According to HSE06 on r2SCAN geometries, an O atom (bonded to 3 Ga; 2.68 Å from the defect) at an O vacancy holding one H (charge +1; as H on metal; the missing O was bonded to 3 Ga; nearest metals Ga at 1.6 Å, Ga at 2.1 Å, Ga at 2.7 Å, Ga at 2.8 Å and In at 3.3 Å) in amorphous InGaZnO4 (cooled at 3 K/ps) (remark: such values missed their lab check; a learned potential made the glass; includes a lasting rearrangement of the glass) has an electric quadrupole coupling constant C_Q of the O-17 nucleus of 5.12 MHz.